First-principles data

r2SCAN+rVV10 predicts that the reaction S(g) → S(surface) on initially bare TiN(100), after adsorbing 5.6 S per nm² (0.71 nm² cell) (remark: not checked against measurements; a rebuilt layer, which a real surface needn't reach) has an average ΔE of reaction over the coverage range from zero to the present coverage of -3.93 eV.

r2SCAN+rVV10 gives a free-standing α-PbO2-type (Pbcn) SnO2(110) slab with 4 cation layers (indexed on a 4.7 × 5.7 × 5.2 Å cell, with 2 HF taken up on each face per 39 Å² cell) (remark: not checked against measurements; sensitive to the arrangement of H; the k-mesh can miss a band edge) a χ (bulk CBM, two-surface average) of 6.83 eV.